Computed values

formula & system & functional & remark & transition level above valence band of 4H-SiC (0/-2) [eV] \\
\hline
carbon vacancy close to the interface between a SiO2 overlayer and 4H-SiC(1-100) & in 4H-SiC, 2.0 Å from interface 1, site coordinated by 4 Si & TASK & one site in one model; the same calculation in HSE06 missed its lab check & 2.66 \\